Computed values

Within r²SCAN+D4, monoclinic As2Te3 is found to have a stiffness matrix element C33 of 39.9 GPa, a stiffness matrix element C44 of 33.2 GPa and a stiffness matrix element C66 of 9.4 GPa.
Within r²SCAN+U, BiMn2O5 (Pbam) is found to have a stiffness matrix element C33 of 282 GPa, a stiffness matrix element C44 of 80.8 GPa and a stiffness matrix element C66 of 70.5 GPa.